DFT results

a collision-limit estimate on ωB97M-V//PBE0-D3(BJ) gives the gas-phase reaction TiCl3(OiPr) → TiCl2(OiPr) + Cl (remark: not checked against measurements) a log10 of an upper bound on the high-pressure rate constant in s⁻¹ (200 °C) of -23.5, a log10 of an upper bound on the high-pressure rate constant in s⁻¹ (300 °C) of -16.4 and a log10 of an upper bound on the high-pressure rate constant in s⁻¹ (400 °C) of -11.4.

r2SCAN gives NiAsSe in P2<sub>1</sub>3 (r2SCAN structure) a mean Fermi velocity of 4.16 ×10⁵ m/s.

r²SCAN+rVV10 gives the reaction O-H* + Ru(PhEt)(Et-chd) → O-Ru(Et-chd)(PhEt·H)* (Ru(PhEt)(Et-chd) = (1-ethyl-1,4-cyclohexadiene)(ethylbenzene)ruthenium) on β-Si<sub>3</sub>N<sub>4</sub>(0001) surface terminated with 6.0 OH nm⁻² and 6.0 NH nm⁻² (1.50 nm² cell) (remark: the slab has a lower form) a Bader charge of the reacting O atom at the transition state of -1.57 e, a Bader charge of the reacting H atom at the transition state of 0.20 e, a Bader charge of the reacting Ru atom at the transition state of 0.72 e and a Bader charge of the reacting C atom at the transition state of -0.09 e.

r2SCAN gives Zr<sub>4</sub>CuP in P4/mcc a lattice constant a of 6.499 Å and a lattice constant c of 5.357 Å.

HSE06 predicts that the (F<sub>i</sub>–As<sub>Si</sub>) defect complex in diamond cubic elemental silicon in Fd-3m (charge +1, spin 1/2, about Cs symmetry, nucleus: Si with 3 Si at 2.34 to 2.35 Å and 1 As at 2.39 Å, 3.44 Å from the atom with the most spin) (remark: this charge is never the stable one; probably depends on the cell's size) has a net spin on the atom (in its Voronoi cell) of 0.022 electrons, a net s spin on the atom (in its PAW sphere) of 0.002 electrons, a net p spin on the atom (in its PAW sphere) of -0.001 electrons and a net d spin on the atom (in its PAW sphere) of 0.002 electrons.

DD-RSH-CAM gives Cr on W's site in 2H-WS2 in P63/mmc (remark: less sure for a partly filled d or f shell; a charge may not be stable; this method missed its lab check) a transition level above valence band (-1/-2) of 1.56 eV and a transition level below conduction band (-1/-2) of 0.06 eV.

HSE06 gives a Va<sub>O</sub> center in hafnium(IV) silicate in I4<sub>1</sub>/amd (charge +1, spin 1/2, about Cs symmetry, nucleus: O with 1 Si at 1.66 Å and 2 Hf at 2.14 to 2.26 Å, 3.88 Å from the atom with the most spin) (remark: this charge is never the stable one) an isotropic ¹⁷O hyperfine coupling a of -8.34 MHz, an axial ¹⁷O hyperfine coupling b (A∥ = a + 2b) of -1.59 MHz, a net spin on the atom (in its Voronoi cell) of 0.030 electrons, a net s spin on the atom (in its PAW sphere) of 0.001 electrons and a net p spin on the atom (in its PAW sphere) of 0.006 electrons.

r2SCAN predicts that the (N<sub>i</sub>–P<sub>Si</sub>) defect complex in 4H-carborundum in P6<sub>3</sub>mc (4H polytype, charge 0, Cs symmetry, atom: the defect's P, with 1 N and 3 C as neighbours) has an on-site force constant (stiffest axis, with all other atoms held) of 55.9 eV/Å², an on-site force constant (middle axis, with all other atoms held) of 30.5 eV/Å² and an on-site force constant (softest axis, with all other atoms held) of 30.4 eV/Å².